DFT results

We ran r2SCAN+rVV10 on the ligand transfer F* + SiCl4 → Cl* + SiFCl3, which hands Cl to the added Ga atom (originally bonded to 6 F) on GaF$_{3}$(01$\bar{1}$2) + 1 GaF$_{3}$ unit (2.01 nm² cell) (remark: the product has a lower form) and found that its new chlorine–gallium bond length in the product is 2.40 Å.